First-principles data

## CaPtPdGe2 (space group I-4m2)
LDA results
remark: doubtful: it includes the strain energy of another functional's geometry
formation energy: -0.76 eV per atom

## V2CrB6 (space group P6/mmm, hexagonal)
MS-PBEl results
density of states within about 0.2 eV of the Fermi level: 0.407 states/eV per atom
spin polarisation near the Fermi level: -3.23 %
largest spin moment on one atom: 1.583 μB